First-principles data

r2SCAN+rVV10 predicts that TlNdSe2 [R-3m] has an energy separation ΔE to the next valence band of 1.03 eV.